Simulation summary

Task: estimate the DFT-r2SCAN result for PrAsTe in Pnma, #62.
Answer: r2SCAN-BTE κl ∥ a at 300 K 4.37 W/(m K), b-axis lattice thermal conductivity at 300 K from the Boltzmann transport equation with r2SCAN 6.35 W/(m K), κL along c at 300 K (r2SCAN-BTE) 3.33 W/(m K), Λ50 at 300 K (phonon BTE, r2SCAN) 28.7 nm, average lattice thermal conductivity κL at 300 K without isotope scattering (Boltzmann transport equation, r2SCAN) 4.76 W/(m K) and τ_4ph⁻¹/τ_tot⁻¹ for heat-carrying modes (r2SCAN-BTE, T = 300 K) 5.6 %

Q: What does DFT-r2SCAN give for MgGeAs2 in I-42d?
A: The r2SCAN-BTE κl ∥ a at 300 K is 15.27 W/(m K), the b-axis lattice thermal conductivity at 300 K from the Boltzmann transport equation with r2SCAN is 15.27 W/(m K), the κL along c at 300 K (r2SCAN-BTE) is 17.16 W/(m K), the Λ50 at 300 K (phonon BTE, r2SCAN) is 169.4 nm, the average lattice thermal conductivity κL at 300 K without isotope scattering (Boltzmann transport equation, r2SCAN) is 16.26 W/(m K) and the τ_4ph⁻¹/τ_tot⁻¹ for heat-carrying modes (r2SCAN-BTE, T = 300 K) is 9.4 %.

Q: What does r²SCAN+rVV10 give for YAgTe2 (yttrium silver telluride) in P-421m, #113?
A: The r2SCAN-BTE κl ∥ a at 300 K is 1.13 W/(m K), the b-axis lattice thermal conductivity at 300 K from the Boltzmann transport equation with r2SCAN is 1.13 W/(m K), the κL along c at 300 K (r2SCAN-BTE) is 1.14 W/(m K), the Λ50 at 300 K (phonon BTE, r2SCAN) is 21.1 nm, the average lattice thermal conductivity κL at 300 K without isotope scattering (Boltzmann transport equation, r2SCAN) is 1.13 W/(m K) and the τ_4ph⁻¹/τ_tot⁻¹ for heat-carrying modes (r2SCAN-BTE, T = 300 K) is 12.8 %.

Task: estimate the r²SCAN+rVV10 result for TeSe5 in C2.
Answer: r2SCAN-BTE κl ∥ a at 300 K 0.82 W/(m K), b-axis lattice thermal conductivity at 300 K from the Boltzmann transport equation with r2SCAN 0.96 W/(m K), κL along c at 300 K (r2SCAN-BTE) 2.88 W/(m K), Λ50 at 300 K (phonon BTE, r2SCAN) 13.8 nm, τ_4ph⁻¹/τ_tot⁻¹ for heat-carrying modes (r2SCAN-BTE, T = 300 K) 9.3 % and largest eigenvalue of κ_lat (r2SCAN, phonon BTE, T = 300 K) 2.88 W/(m K)

Q: What does DFT-r2SCAN give for SrLaInO4 (strontium lanthanum indium oxide) in Pca21, #29?
A: The r2SCAN-BTE κl ∥ a at 300 K is 3.53 W/(m K), the b-axis lattice thermal conductivity at 300 K from the Boltzmann transport equation with r2SCAN is 2.70 W/(m K), the κL along c at 300 K (r2SCAN-BTE) is 3.31 W/(m K), the Λ50 at 300 K (phonon BTE, r2SCAN) is 45.3 nm, the average lattice thermal conductivity κL at 300 K without isotope scattering (Boltzmann transport equation, r2SCAN) is 3.19 W/(m K) and the τ_4ph⁻¹/τ_tot⁻¹ for heat-carrying modes (r2SCAN-BTE, T = 300 K) is 4.7 %.

Q: What does DFT-r2SCAN give for cadmium orthogermanate in Pnma, #62?
A: The r2SCAN-BTE κl ∥ a at 300 K is 1.61 W/(m K), the b-axis lattice thermal conductivity at 300 K from the Boltzmann transport equation with r2SCAN is 2.27 W/(m K), the κL along c at 300 K (r2SCAN-BTE) is 1.78 W/(m K), the Λ50 at 300 K (phonon BTE, r2SCAN) is 26.6 nm, the average lattice thermal conductivity κL at 300 K without isotope scattering (Boltzmann transport equation, r2SCAN) is 1.90 W/(m K) and the τ_4ph⁻¹/τ_tot⁻¹ for heat-carrying modes (r2SCAN-BTE, T = 300 K) is 22.5 %.

Task: estimate the DFT-r2SCAN result for CuIn5Se8 (copper indium selenide) in P-42m, #111.
Answer: r2SCAN-BTE κl ∥ a at 300 K 3.73 W/(m K), b-axis lattice thermal conductivity at 300 K from the Boltzmann transport equation with r2SCAN 3.73 W/(m K), κL along c at 300 K (r2SCAN-BTE) 3.25 W/(m K), Λ50 at 300 K (phonon BTE, r2SCAN) 72.2 nm, average lattice thermal conductivity κL at 300 K without isotope scattering (Boltzmann transport equation, r2SCAN) 3.61 W/(m K) and τ_4ph⁻¹/τ_tot⁻¹ for heat-carrying modes (r2SCAN-BTE, T = 300 K) 16.0 %

Q: What does r²SCAN+rVV10 give for Mg2HgZnS4 in I-42m?
A: The r2SCAN-BTE κl ∥ a at 300 K is 4.06 W/(m K), the b-axis lattice thermal conductivity at 300 K from the Boltzmann transport equation with r2SCAN is 4.06 W/(m K), the κL along c at 300 K (r2SCAN-BTE) is 2.73 W/(m K), the Λ50 at 300 K (phonon BTE, r2SCAN) is 18.0 nm, the average lattice thermal conductivity κL at 300 K without isotope scattering (Boltzmann transport equation, r2SCAN) is 3.69 W/(m K) and the τ_4ph⁻¹/τ_tot⁻¹ for heat-carrying modes (r2SCAN-BTE, T = 300 K) is 26.8 %.

Task: estimate the DFT-r2SCAN result for LiYSiO4 in P21/c.
Answer: r2SCAN-BTE κl ∥ a at 300 K 8.06 W/(m K), b-axis lattice thermal conductivity at 300 K from the Boltzmann transport equation with r2SCAN 6.95 W/(m K), κL along c at 300 K (r2SCAN-BTE) 5.94 W/(m K), Λ50 at 300 K (phonon BTE, r2SCAN) 42.3 nm, average lattice thermal conductivity κL at 300 K without isotope scattering (Boltzmann transport equation, r2SCAN) 6.85 W/(m K) and τ_4ph⁻¹/τ_tot⁻¹ for heat-carrying modes (r2SCAN-BTE, T = 300 K) 4.1 %

Q: What does DFT-r2SCAN give for MgCdTe2 (magnesium cadmium telluride) in P-4m2, #115?
A: The r2SCAN-BTE κl ∥ a at 300 K is 6.21 W/(m K), the b-axis lattice thermal conductivity at 300 K from the Boltzmann transport equation with r2SCAN is 6.21 W/(m K), the κL along c at 300 K (r2SCAN-BTE) is 5.38 W/(m K), the Λ50 at 300 K (phonon BTE, r2SCAN) is 109.1 nm, the average lattice thermal conductivity κL at 300 K without isotope scattering (Boltzmann transport equation, r2SCAN) is 6.08 W/(m K) and the τ_4ph⁻¹/τ_tot⁻¹ for heat-carrying modes (r2SCAN-BTE, T = 300 K) is 21.6 %.

Q: What does r²SCAN+rVV10 give for Mg4CdTe5 (magnesium cadmium telluride) in P3m1, #156?
A: The r2SCAN-BTE κl ∥ a at 300 K is 6.63 W/(m K), the b-axis lattice thermal conductivity at 300 K from the Boltzmann transport equation with r2SCAN is 6.63 W/(m K), the κL along c at 300 K (r2SCAN-BTE) is 3.95 W/(m K), the Λ50 at 300 K (phonon BTE, r2SCAN) is 74.5 nm, the average lattice thermal conductivity κL at 300 K without isotope scattering (Boltzmann transport equation, r2SCAN) is 5.94 W/(m K) and the τ_4ph⁻¹/τ_tot⁻¹ for heat-carrying modes (r2SCAN-BTE, T = 300 K) is 20.0 %.

Task: estimate the DFT-r2SCAN result for AgMg2InS4 (silver magnesium indium sulfide) in Cm, #8.
Answer: r2SCAN-BTE κl ∥ a at 300 K 1.27 W/(m K), b-axis lattice thermal conductivity at 300 K from the Boltzmann transport equation with r2SCAN 2.55 W/(m K), κL along c at 300 K (r2SCAN-BTE) 1.72 W/(m K), Λ50 at 300 K (phonon BTE, r2SCAN) 6.7 nm, average lattice thermal conductivity κL at 300 K without isotope scattering (Boltzmann transport equation, r2SCAN) 1.83 W/(m K) and τ_4ph⁻¹/τ_tot⁻¹ for heat-carrying modes (r2SCAN-BTE, T = 300 K) 27.6 %

Q: What does DFT-r2SCAN give for In2SnSe (indium tin selenide) in I-42d, #122 (remark: without scattering by electrons)?
A: The r2SCAN-BTE κl ∥ a at 300 K is 4.01 W/(m K), the b-axis lattice thermal conductivity at 300 K from the Boltzmann transport equation with r2SCAN is 4.01 W/(m K), the κL along c at 300 K (r2SCAN-BTE) is 3.79 W/(m K), the average lattice thermal conductivity κL at 300 K without isotope scattering (Boltzmann transport equation, r2SCAN) is 3.96 W/(m K) and the largest eigenvalue of κ_lat (r2SCAN, phonon BTE, T = 300 K) is 4.01 W/(m K).

Task: estimate the DFT-r2SCAN result for thorium orthogermanate in I41/amd, #141.
Answer: r2SCAN-BTE κl ∥ a at 300 K 10.69 W/(m K), b-axis lattice thermal conductivity at 300 K from the Boltzmann transport equation with r2SCAN 10.69 W/(m K), κL along c at 300 K (r2SCAN-BTE) 12.26 W/(m K), Λ50 at 300 K (phonon BTE, r2SCAN) 56.3 nm, average lattice thermal conductivity κL at 300 K without isotope scattering (Boltzmann transport equation, r2SCAN) 11.25 W/(m K) and τ_4ph⁻¹/τ_tot⁻¹ for heat-carrying modes (r2SCAN-BTE, T = 300 K) 3.8 %

Q: What does DFT-r2SCAN give for Y5CuTe4 in I4/m (remark: without scattering by electrons; metallic, and in good metals electrons carry most of the heat; the lattice part leaves out scattering by electrons, so may be too high)?
A: The r2SCAN-BTE κl ∥ a at 300 K is 5.35 W/(m K), the b-axis lattice thermal conductivity at 300 K from the Boltzmann transport equation with r2SCAN is 5.35 W/(m K), the κL along c at 300 K (r2SCAN-BTE) is 9.36 W/(m K), the average lattice thermal conductivity κL at 300 K without isotope scattering (Boltzmann transport equation, r2SCAN) is 6.79 W/(m K) and the largest eigenvalue of κ_lat (r2SCAN, phonon BTE, T = 300 K) is 9.36 W/(m K).

Q: What does r²SCAN+rVV10 give for NaNbSe2 (sodium niobium selenide) in P63/mmc, #194?
A: The r2SCAN-BTE κl ∥ a at 300 K is 12.63 W/(m K), the b-axis lattice thermal conductivity at 300 K from the Boltzmann transport equation with r2SCAN is 12.63 W/(m K), the κL along c at 300 K (r2SCAN-BTE) is 4.62 W/(m K), the Λ50 at 300 K (phonon BTE, r2SCAN) is 27.6 nm, the average lattice thermal conductivity κL at 300 K without isotope scattering (Boltzmann transport equation, r2SCAN) is 10.38 W/(m K) and the τ_4ph⁻¹/τ_tot⁻¹ for heat-carrying modes (r2SCAN-BTE, T = 300 K) is 7.0 %.